DFT results

r²SCAN ΔSCF on r²SCAN+rVV10 geometries predicts that a C atom (bonded to 3 H and Si; one of 3 alike) of intact adsorbed SiMe3(OMe) on amorphous SiO2 after drying, with 1.4 free OH/nm² and exposed, strained Si centers (0.69 nm⁻² coverage) (remark: not checked against measurements; one small patch, and a learned potential made the glass; the surface is metastable, as it has a lower form) has a core-level C 1s binding-energy shift (relative to C bonded to 3 H and Si in gaseous SiMe3(OMe)) of 0.90 eV, an initial-state part of the C 1s shift (relative to C bonded to 3 H and Si in gaseous SiMe3(OMe)) of 1.63 eV and a final-state (screening) part of the C 1s shift (relative to C bonded to 3 H and Si in gaseous SiMe3(OMe)) of -0.73 eV.
HSE06//r²SCAN+rVV10 gives initially bare Si(100), with buckled dimers (p(2×2)), after adsorbing 6.8 HCl per nm² (1.18 nm² cell) (remark: a rebuilt layer, which a real surface needn't reach; r2SCAN+rVV10 missed its lab check on level shifts) a shift of the vacuum level from the unmodified surface, relative to the potential deep in the slab of 0.46 eV.
r²SCAN+rVV10 predicts that Zn-Ta codoped zincblende AlN with 25% and 12.5% of the cations replaced, respectively (0 GPa, Al30Zn12Ta6N48 quasirandom supercell, single configuration) has a cell volume divided by the number of cation sites of 22.44 Å3.
r²SCAN ΔSCF predicts that Sn_Hf-O_i in monoclinic hafnia in P2_1/c (charge 0, on the O site with 3 Hf at 2.04 to 2.14 Å, atom: Hf with 8 O at 2.07 to 2.28 Å, 2.2 Å from the defect) (remark: such values missed their lab check, which had only other elements; the frozen core may make Hf's shifts 10 to 20% too large) has a binding-energy shift of the Hf 4f photoemission peak from its position in the defect-free material of 0.21 eV, an initial-state contribution to the Hf 4f core-level shift relative to the perfect crystal of 0.25 eV and a ΔEB(Hf 4f) due to final-state effects (vs. the pristine host) of -0.04 eV.
r2SCAN meta-GGA predicts that the Co_Si defect in zinc-blende Ge0.5Si0.5 has a number of unpaired electrons in the +1 charge state of 0.0, a number of unpaired electrons in the 0 charge state of 1, a number of unpaired electrons in the -1 charge state of 2, a Co local moment for q = 0 (PAW sphere) of 1.22 μ_B and a Co local moment for q = -1 (PAW sphere) of 1.60 μ_B.
PBEsol on r²SCAN geometries predicts that Ca substituting for Cu at an intrinsic stacking fault (ISF) on (111) in copper in Fm-3m (remark: not checked against measurements) has a segregation energy at the site closest to the fault plane (negative = bound) of -0.077 eV.
DFT (PBEsol) predicts that N at the Σ = 5 (310)[001] symmetric tilt grain boundary in bcc Mo (number of solute atoms per unit GB area = 1.27 nm⁻²) (remark: the same calculation in r2SCAN missed its lab check) has a segregation energy at the most stable site, relative to the most stable site in bulk Mo (negative = bound) of -1.90 eV.
r²SCAN-D4/SMD//B3LYP-D4 gives hydrolytic cleavage of the silicon–carbon bond in Si(OH)3-CH2CH2SiH3 (a molecular model for SiC or SiCO) by H3O⁺ in aqueous acid (dissociative reaction path, 1 M etchant, 3 added explicit waters) (remark: this method missed its lab check; probably too high, as the hydronium must stay beside the bond) a Gibbs free energy barrier at 25 °C (largest rise from the reactants or any preceding minimum) of 174.5 kJ mol⁻¹ and a log10(k_Eyring/s⁻¹) per bond at 25 °C with 1 mol/L etchant of -17.8.
PBEsol (partly with r²SCAN force constants) + T-matrix and Boltzmann transport gives nitrogen vacancies in c-boron nitride (1×10²⁰ cm⁻³ of defects in the +3 charge state, neglecting phonon-carrier scattering) (remark: the same calculation in r2SCAN missed its lab check on dopants that give free carriers; the defect's scattering is probably a little low; a lower structure may have been missed; this charge state may not be the stable one) a kL (T = 200 K) of 614 W/m-K, a kL (T = 400 K) of 261 W/m-K and a kL (T = 600 K) of 209 W/m-K.
r²SCAN-D4//PBE0-D3(BJ) gives the gas-phase reaction SiMe3(nPr) → SiMe3 + nPr a ΔH_diss(298 K) of the bond of 337.2 kJ mol⁻¹.
rev-vdW-DF2 on r²SCAN+rVV10 geometries predicts that the reaction Si-O + H2O → Si-OH + H-O of one molecule with one Si-O bond in amorphous-phase Na2Si2O5 (one site chosen for a low-lying TS, bond length 1.57 Å, attacked Si neighbors: 4 O, leaving O neighbors: 1 Si + 3 Na, angles to the bond: 119°, 119°, 120°) (remark: the same calculation in r2SCAN+rVV10 missed its lab check on reaction energies; a learned potential made the glass; other bonds change too; the search is unsure in glasses with a metal; the attacked bond doesn't fully break) has a reaction energy ΔE referenced to the isolated molecule and the bare glass, negative if favorable of -0.23 eV.
r²SCAN+rVV10//rev-vdW-DF2 predicts that dissociation of adsorbed Ir(CH2CHCH) into Ir* and CH2CHCH* on Ir(111) (remark: the same calculation in rev-vdW-DF2 missed its lab check; the saddle has no imaginary mode on a rigid slab) has a forward barrier Ea,fwd, referenced to the adsorbed reactant of 0.88 eV.
r²SCAN+rVV10 gives polar orthorhombic (Pca21) Hf0.5Zr0.5O2 with Gd on 12.5% of the cation sites and compensating vacancies on 3.12% of the O sites ((111) film at +2% biaxial strain, one quasi-random Hf14Zr14Gd4O62 cell) (remark: not checked against measurements; the polar phase is strongly distorted; linear only in small fields) an orientationally averaged static dielectric constant, clamped cell of 32.7, an out-of-plane static relative permittivity of the film, strain-clamped of 30.4, a κ along the long axis a (static, fixed strain) of 23.7, a static relative permittivity εr along the b axis at constant strain of 29.4 and an ε33^S (static, polar axis c) of 44.9.
r²SCAN+rVV10 gives the reaction Y-O + H2O → Y-OH + H-O of one molecule with one Y-O bond in amorphous-phase Y2Si2O7 (site: one bond selected for low TS energy, length: 2.32 Å, attacked Y neighbours: 8 O, leaving O neighbours: 1 Si + 2 Y, angles to the bond at O: 100°, 163°) (remark: a learned potential made the glass; other bonds change too) a zero-point vibrational energy correction for the pre-reactive complex with respect to the separated molecule and glass of 0.13 eV.
HSE06 on r²SCAN+rVV10 geometries predicts that wurtzite AlN containing 8.33 at.% yttrium relative to total cations ((0001) film, +1% biaxial strain, one Al44Y4N48 SQS) (remark: this method missed its lab check) has a theoretical E_gap (counting any defect levels) of 4.88 eV.
rev-vdW-DF2 gives OBO adsorbed on Ru(10-15) a total net Bader charge summed over the adsorbate atoms of -0.91 e, a ΔΦ (after minus before adsorption) at one adsorbate per 1.35 nm² of 0.23 eV and a wavenumber of the stiffest harmonic adsorbate mode of 1313 cm⁻¹.